Computed values

According to HSE06, B6H10N6 (space group C2/c) has a theoretical band gap of 5.59 eV.

At the r2SCAN+U+rVV10 level, Rb2NaTiBr6 (space group C2/m) shows a theoretical band gap of 1.58 eV.